S2Se8Sn4Zr (P1, #1), V_Se× center (site 5 of 8), 30 atoms/cell
functional: r2SCAN+D3(BJ)
mean outward NN displacement Δr around the defect: 0.288 Å
maximum atomic displacement in the host lattice: 0.325 Å